First-principles data

Crystal; Space group; Theory; Volume [Å³ per atom]
TiPt2Se6; C2/m, No. 12; rev-vdW-DF2; 21.5